DFT results

r²SCAN gives a Zn atom (bonded to 4 O at 1.91 to 2.06 Å) in amorphous indium-zinc oxide (1:1 In:Zn) (pristine structure from quench run 3) (remark: such values missed their lab check; a learned potential made the glass) a quadrupole coupling C_Q of ⁶⁷Zn of -17.5 MHz and a field-gradient asymmetry η of 0.69.

r²SCAN predicts that a Zn atom (bonded to 4 O; 3.39 Å from the defect) at interstitial H (charge +1; as a hydroxyl; nearest metals In at 2.6 Å, In at 2.7 Å, Zn at 2.7 Å, Zn at 2.8 Å and Zn at 3.0 Å) in amorphous 2:1:2 indium-gallium-zinc oxide (remark: such values missed their lab check; a learned potential made the glass) has a quadrupole coupling C_Q of ⁶⁷Zn of 24.4 MHz and a field-gradient asymmetry η of 0.84.